Simulation summary

[r²SCAN] Ag4Au2Ga (space group No. 65): Bader partial charge averaged over Ag sites = 0.11 e, Bader partial charge averaged over Au sites = -0.50 e, Bader partial charge averaged over Ga sites = 0.57 e